DFT results

PET-OMat-S (machine-learned potential) gives SnPb₄S₃Se₂ (I4/mmm, No. 139) a formation energy of -0.52 eV per atom.
DFT-PBEsol predicts that Zr₃NbO₈ (Pmm2, No. 25) has a formation energy of -3.26 eV per atom.
SCAN gives GaAl2B2As5 (R3m) (remark: doubtful: it includes the strain energy of another functional's geometry) a formation energy of -0.13 eV per atom.
DFT-PBEsol gives TaRuCu₃Pt (Cc, No. 9) a formation energy of -0.06 eV per atom.
PET-OMat-S (machine-learned potential) predicts that TaCo₆Ti₅ (Cmmm, No. 65) has a formation energy of -0.35 eV per atom.
DFT (r2SCAN) predicts that Hf₂TaNbCr₈ (P4̄m2, No. 115) has a formation energy of 0.08 eV per atom.
MS-B86bl gives Ir₄Co₅Ni (P6̄m2, No. 187) (remark: doubtful: it includes the strain energy of another functional's geometry) a formation energy of 0.07 eV per atom.
DFT (r2SCAN) gives Ti4AlC2Se (P-6m2) a formation energy of -1.01 eV per atom.
hybrid DFT (HSE06) predicts that Mo₃InC₂ (P6₃/mmc, No. 194) has a formation energy of 0.05 eV per atom.
PET-OMat-S (machine-learned potential) gives Mo₃NbCN₃ (Amm2, No. 38) a formation energy of -0.37 eV per atom.
optPBE-vdW gives Ru₂NiAl (P4/mmm, No. 123) a formation energy of -0.22 eV per atom.
WC predicts that Mn₂Co₅Pt (P4mm, No. 99) (remark: doubtful: it includes the strain energy of another functional's geometry) has a formation energy of 0.02 eV per atom.